First-principles data

HSE06 predicts that Pca2₁ Hf0.25Zr0.75O2 with 12.5% Ga on cation sites, compensated by vacancies on 3.12% of O sites (fully relaxed, one Zr21Hf7Ga4O62 special quasirandom structure (SQS), single-domain, x_1 along the long axis and x_3 along P, with P referenced to fluorite) (remark: not checked against measurements; the polar phase is strongly distorted; uncertain, as one strain is very soft) has a piezoelectric charge coefficient (d33) of -2.0 pm/V, a piezoelectric charge coefficient (d31) of -2.7 pm/V, a piezoelectric charge coefficient (d32) of -3.4 pm/V, a piezoelectric charge coefficient (d15) of -3.3 pm/V and a piezoelectric charge coefficient (d24) of 10.6 pm/V.

LDA gives polar orthorhombic (Pca21) HfO2 with Si on 3.12% of the cation sites and Ce on 3.12% of the cation sites (stress-free, one quasi-random Hf30SiCeO64 cell, single domain, axis 1 the long one and 3 along the polarization as counted from fluorite) (remark: not checked against measurements; uncertain, as one strain is very soft) a piezoelectric charge coefficient (d33) of -2.7 pm/V, a piezoelectric charge coefficient (d31) of -2.4 pm/V, a piezoelectric charge coefficient (d32) of -1.7 pm/V, a piezoelectric charge coefficient (d15) of -2.5 pm/V and a piezoelectric charge coefficient (d24) of 8.6 pm/V.